Calculated properties

MnFeSi4 (space group P4/mmm), Ge substituting for Si (next to 4 Mn and 1 Si), 1 in 36 by PBEsol => DOS within ~0.4 eV of EF 0.538 states/eV per atom, spin polarization P close to the Fermi level -6.73 %, net spin magnetic moment per cell 3.037 Bohr magnetons, maximum atom-resolved spin moment 0.315 Bohr magnetons
NiPd3Au2Zn2 (space group Fmmm) by r2SCAN => DOS within ~0.4 eV of EF 0.592 states/eV per atom, spin polarization P close to the Fermi level -44.51 %, arithmetic mean of the Voigt and Reuss shear moduli 47.13 GPa, VRH-averaged elastic modulus E 129.0 GPa, maximum atom-resolved spin moment 0.651 Bohr magnetons, Poisson's ratio (Voigt–Reuss–Hill average) 0.369
PtPd3Te8 (space group No. 164), substitutional iron on the palladium site (site 2 of 2), substitution level 1/9 by vdW-DF2 => DOS within ~0.4 eV of EF 0.501 states/eV per atom
Fe5Rh (space group P-3m1) by PBEsol => DOS within ~0.4 eV of EF 0.842 states/eV per atom, spin polarization P close to the Fermi level 8.73 %, maximum atom-resolved spin moment 2.625 Bohr magnetons
Ti4Mn2Rh4Au2AlGa3 (space group No. 42) by PBEsol => DOS within ~0.4 eV of EF 0.480 states/eV per atom, energy of mixing ΔE_mix (reference states: Ti2MnRh2AuGa2 and Ti2MnRh2AuAl2, both in space group P-4m2) 0.280 meV/atom
MgLaSn (space group No. 194), substitutional bismuth on the tin site, substitution level 1/12 by HSE06 => DOS within ~0.4 eV of EF 0.240 states/eV per atom
PdCuSn4 (space group No. 69) by BLYP => DOS within ~0.4 eV of EF 0.416 states/eV per atom
Y4Si5Ge (space group C2/m) by r2SCAN => DOS within ~0.4 eV of EF 0.295 states/eV per atom, energy of mixing ΔE_mix (reference states: Y2Ge3 and Y2Si3, both in space group Immm) 3.771 meV/atom
YB6 (space group No. 221), substitutional cadmium on the yttrium site, substitution level 1/8 by HISS => DOS within ~0.4 eV of EF 0.116 states/eV per atom
La2Pd3AuSb4 (space group No. 21) by PBEsol => DOS within ~0.4 eV of EF 0.378 states/eV per atom
HfNb7Al2C6 (space group No. 156) by HSE06 => DOS within ~0.4 eV of EF 0.191 states/eV per atom
Hf2Ga2Al (space group No. 43), neutral gallium on the aluminum site, 30-site supercell by HSE12s => DOS within ~0.4 eV of EF 0.397 states/eV per atom
Ca2Pt2In (space group C2/c) by LDA => DOS within ~0.4 eV of EF 0.389 states/eV per atom
Sr3Zn8Ga3 (space group No. 12), neutral interstitial boron atom, 28-site supercell by WC => DOS within ~0.4 eV of EF 0.396 states/eV per atom
YFe2SiP (space group No. 107) by HSE06 => DOS within ~0.4 eV of EF 0.354 states/eV per atom
NbSi2C3 (space group No. 8), substitutional boron on the carbon site (next to 2 Nb and 2 Si), substitution level 1/15 by LDA => DOS within ~0.4 eV of EF 0.304 states/eV per atom